Computed values

GGA-PBEsol gives the Σ59 (3 3 10)[1-10] symmetric tilt grain boundary in bcc Mo (remark: not checked against measurements) a work of separation (W$_{sep}$) of 4.77 J/m². r²SCAN predicts that fcc aluminum bicrystal with a Σ5 (310) symmetric tilt boundary, common axis [001] (remark: not checked against measurements) has a work of separation (W$_{sep}$) of 1.70 J/m². r²SCAN gives the Σ9 (114)[1-10] symmetric tilt grain boundary in bcc W (remark: not checked against measurements) a work of separation (W$_{sep}$) of 5.47 J/m². GGA-PBEsol gives the Σ99 (557)[1-10] symmetric tilt grain boundary in diamond-cubic C (remark: not checked against measurements; a lower structure may exist) a work of separation (W$_{sep}$) of 7.43 J/m². GGA-PBEsol predicts that the symmetrical Σ3 (112) tilt boundary about [1$\bar{1}$0] in fcc copper (remark: not checked against measurements) has a work of separation (W$_{sep}$) of 3.10 J/m². GGA-PBEsol gives the (43$\bar{7}$1) twin boundary in A3 Ru (remark: not checked against measurements) a work of separation (W$_{sep}$) of 5.85 J/m². GGA-PBEsol gives the Σ3 (44$\bar{5}$)/($\bar{2}$$\bar{2}$7)[1$\bar{1}$0] ATGB of CsCl-type NiAl (remark: not checked against measurements) a work of separation (W$_{sep}$) of 4.31 J/m². RPBE predicts that a junction of two fcc Rh(111) electrodes with 3.6 Cl atoms per nm² between them (listed from the bottom up, close-packed rows parallel, the two leads aligned) (remark: the same calculation in r2SCAN missed its lab check; an idealized interface) has a minimum work of separation of 1.78 J/m². GGA-PBEsol gives the Σ25 [001](430) symmetrical tilt grain boundary in face-centered cubic iridium (remark: not checked against measurements) a work of separation (W$_{sep}$) of 4.97 J/m². r²SCAN predicts that the [1$\bar{1}$0]-axis Σ59(553) STGB in face-centred cubic gold (remark: not checked against measurements) has a work of separation (W$_{sep}$) of 1.50 J/m². GGA-PBEsol predicts that the (3 3 10) symmetric tilt grain boundary with tilt axis [1$\bar{1}$0] in C11b MoSi$_{2}$ (remark: not checked against measurements) has a work of separation (W$_{sep}$) of 3.68 J/m². RPBE gives the Σ7 (21-30) twin boundary in WC-type MoP (remark: not checked against measurements) a work of separation (W$_{sep}$) of 3.27 J/m². GGA-PBEsol gives the Σ9 (221)[1-10] symmetric tilt grain boundary in bcc Nb (remark: not checked against measurements) a work of separation (W$_{sep}$) of 3.84 J/m². r²SCAN predicts that the (109) symmetric tilt grain boundary with tilt axis [010] in C11b WSi$_{2}$ (remark: not checked against measurements) has a work of separation (W$_{sep}$) of 3.45 J/m². RPBE predicts that the (31$\bar{4}$2) boundary between twin-related grains of WC in the WC crystal structure (remark: not checked against measurements) has a work of separation (W$_{sep}$) of 3.88 J/m². GGA-PBEsol gives the (210) TB in monoclinic HfO$_{2}$ (remark: not checked against measurements; a lower structure may exist) a work of separation (W$_{sep}$) of 2.12 J/m².